Calculated properties

Formula & Symmetry & Method & Result \\
\hline
ZrPt$_2$Ba$_3$O$_9$ & P6$_3$/mmc & r2SCAN & rms displacement of O along c at 298 K 0.096 Å; rms displacement of O perpendicular to c at 298 K 0.093 Å \\
orthorhombic Bi$_2$SiO$_5$ & Cmc2$_1$ & r2SCAN & u$_{rms}$(Bi) along a at 298 K 0.086 Å; root-mean-square displacement of bismuth atoms along b at 298 K 0.086 Å; rms displacement of Bi along c at 298 K 0.085 Å; u$_{rms}$(Si) along a at 298 K 0.070 Å; root-mean-square displacement of silicon atoms along b at 298 K 0.071 Å; rms displacement of Si along c at 298 K 0.067 Å \\
Ru$_4$MgSr$_{10}$O$_{20}$ & I4/m & r2SCAN & rms displacement of O along c at 298 K 0.087 Å; rms displacement of O perpendicular to c at 298 K 0.092 Å \\
NaBa3IrO6 & R-3c & r2SCAN & rms displacement of Na along c at 298 K 0.088 Å; rms displacement of Na perpendicular to c at 298 K 0.107 Å; rms displacement of Ba along c at 298 K 0.083 Å; rms displacement of Ba perpendicular to c at 298 K 0.082 Å; rms displacement of Ir along c at 298 K 0.062 Å; rms displacement of Ir perpendicular to c at 298 K 0.061 Å \\
Pd$_2$Ca$_3$ & R$\bar{3}$ & r2SCAN & rms displacement of Ca along c at 298 K 0.116 Å; rms displacement of Ca perpendicular to c at 298 K 0.116 Å; rms displacement of Pd along c at 298 K 0.121 Å; rms displacement of Pd perpendicular to c at 298 K 0.128 Å \\
CaSr$_2$Ba$_3$Te$_6$ & C2/m & r²SCAN+rVV10 & u$_{rms}$(Ba) along a at 298 K 0.111 Å; root-mean-square displacement of barium atoms along b at 298 K 0.108 Å; rms displacement of Ba along c at 298 K 0.111 Å; u$_{rms}$(Sr) along a at 298 K 0.110 Å; root-mean-square displacement of strontium atoms along b at 298 K 0.109 Å; rms displacement of Sr along c at 298 K 0.108 Å \\
Zn$_2$CuCa$_2$As$_3$ & P6$_3$/mmc & r2SCAN & rms displacement of Ca along c at 298 K 0.093 Å; rms displacement of Ca perpendicular to c at 298 K 0.097 Å; rms displacement of Cu along c at 298 K 0.116 Å; rms displacement of Cu perpendicular to c at 298 K 0.088 Å; rms displacement of Zn along c at 298 K 0.110 Å; rms displacement of Zn perpendicular to c at 298 K 0.102 Å \\
Ba3Al2F12 & Pnnm & r2SCAN & u$_{rms}$(Ba) along a at 298 K 0.097 Å; root-mean-square displacement of barium atoms along b at 298 K 0.091 Å; rms displacement of Ba along c at 298 K 0.095 Å; u$_{rms}$(Al) along a at 298 K 0.080 Å; root-mean-square displacement of aluminum atoms along b at 298 K 0.087 Å; rms displacement of Al along c at 298 K 0.074 Å \\
Ni2MnGeO6 & R3 & r²SCAN+U & rms displacement of O along c at 298 K 0.068 Å; rms displacement of O perpendicular to c at 298 K 0.062 Å \\
SrMg$_3$P$_4$O$_{14}$ & P2$_1$/c & r2SCAN & u$_{rms}$(Sr) along a at 298 K 0.078 Å; root-mean-square displacement of strontium atoms along b at 298 K 0.097 Å; rms displacement of Sr along c at 298 K 0.083 Å; u$_{rms}$(Mg) along a at 298 K 0.076 Å; root-mean-square displacement of magnesium atoms along b at 298 K 0.077 Å; rms displacement of Mg along c at 298 K 0.076 Å \\
Sr$_2$CN$_2$Cl$_2$ & C2/m & r2SCAN & u$_{rms}$(Sr) along a at 298 K 0.103 Å; root-mean-square displacement of strontium atoms along b at 298 K 0.104 Å; rms displacement of Sr along c at 298 K 0.105 Å; u$_{rms}$(C) along a at 298 K 0.091 Å; root-mean-square displacement of carbon atoms along b at 298 K 0.103 Å; rms displacement of C along c at 298 K 0.103 Å \\
MoMnLaCaO$_6$ & Pc & r²SCAN+U & u$_{rms}$(Mn) along a at 298 K 0.079 Å; root-mean-square displacement of manganese atoms along b at 298 K 0.074 Å; rms displacement of Mn along c at 298 K 0.073 Å; u$_{rms}$(Mo) along a at 298 K 0.063 Å; root-mean-square displacement of molybdenum atoms along b at 298 K 0.062 Å; rms displacement of Mo along c at 298 K 0.065 Å \\
Sn$_2$Mg$_3$CuS$_8$ & Imm2 & r2SCAN & u$_{rms}$(Sn) along a at 298 K 0.107 Å; root-mean-square displacement of tin atoms along b at 298 K 0.090 Å; rms displacement of Sn along c at 298 K 0.093 Å; u$_{rms}$(S) along a at 298 K 0.100 Å; root-mean-square displacement of sulfur atoms along b at 298 K 0.095 Å; rms displacement of S along c at 298 K 0.096 Å \\
InPt$_2$Zr$_2$Sb & I$\bar{4}$2d & r2SCAN & rms displacement of Sb along c at 298 K 0.068 Å; rms displacement of Sb perpendicular to c at 298 K 0.066 Å \\
RbReO4 & I41/a & r2SCAN & rms displacement of Rb along c at 298 K 0.143 Å; rms displacement of Rb perpendicular to c at 298 K 0.154 Å; rms displacement of Re along c at 298 K 0.140 Å; rms displacement of Re perpendicular to c at 298 K 0.132 Å; rms displacement of O along c at 298 K 0.173 Å; rms displacement of O perpendicular to c at 298 K 0.171 Å \\
BiBaBO$_4$ & P2$_1$/m & r2SCAN & u$_{rms}$(Ba) along a at 298 K 0.099 Å; root-mean-square displacement of barium atoms along b at 298 K 0.090 Å; rms displacement of Ba along c at 298 K 0.095 Å; u$_{rms}$(Bi) along a at 298 K 0.096 Å; root-mean-square displacement of bismuth atoms along b at 298 K 0.115 Å; rms displacement of Bi along c at 298 K 0.084 Å \\
M-type GdTaO4 & C2/c & r2SCAN & u$_{rms}$(O) along a at 298 K 0.079 Å; root-mean-square displacement of oxygen atoms along b at 298 K 0.077 Å; rms displacement of O along c at 298 K 0.079 Å \\
CrGaTeO$_6$ & P4$_2$nm & r²SCAN+U & rms displacement of O along c at 298 K 0.059 Å; rms displacement of O perpendicular to c at 298 K 0.072 Å \\
α-cristobalite GeO2 & P41212 & r2SCAN & rms displacement of Ge along c at 298 K 0.091 Å; rms displacement of Ge perpendicular to c at 298 K 0.094 Å; rms displacement of O along c at 298 K 0.109 Å; rms displacement of O perpendicular to c at 298 K 0.127 Å \\
Ba$_2$HBr$_2$F & P$\bar{4}$m2 & r²SCAN+rVV10 & rms displacement of F along c at 298 K 0.117 Å; rms displacement of F perpendicular to c at 298 K 0.115 Å \\
BaCuTe2O7 & Ama2 & r2SCAN & u$_{rms}$(Te) along a at 298 K 0.064 Å; root-mean-square displacement of tellurium atoms along b at 298 K 0.073 Å; rms displacement of Te along c at 298 K 0.062 Å; u$_{rms}$(O) along a at 298 K 0.089 Å; root-mean-square displacement of oxygen atoms along b at 298 K 0.103 Å; rms displacement of O along c at 298 K 0.079 Å \\
ZnCdS$_2$ & Pmc2$_1$ & r2SCAN & u$_{rms}$(Cd) along a at 298 K 0.120 Å; root-mean-square displacement of cadmium atoms along b at 298 K 0.118 Å; rms displacement of Cd along c at 298 K 0.123 Å; u$_{rms}$(Zn) along a at 298 K 0.114 Å; root-mean-square displacement of zinc atoms along b at 298 K 0.111 Å; rms displacement of Zn along c at 298 K 0.111 Å \\
AgAlO2 & Pna21 & r2SCAN & u$_{rms}$(Ag) along a at 298 K 0.142 Å; root-mean-square displacement of silver atoms along b at 298 K 0.117 Å; rms displacement of Ag along c at 298 K 0.126 Å; u$_{rms}$(Al) along a at 298 K 0.082 Å; root-mean-square displacement of aluminum atoms along b at 298 K 0.077 Å; rms displacement of Al along c at 298 K 0.081 Å \\
BeZnSe$_2$ & Pmn2$_1$ & r2SCAN & u$_{rms}$(Zn) along a at 298 K 0.104 Å; root-mean-square displacement of zinc atoms along b at 298 K 0.098 Å; rms displacement of Zn along c at 298 K 0.104 Å; u$_{rms}$(Be) along a at 298 K 0.101 Å; root-mean-square displacement of beryllium atoms along b at 298 K 0.098 Å; rms displacement of Be along c at 298 K 0.098 Å \\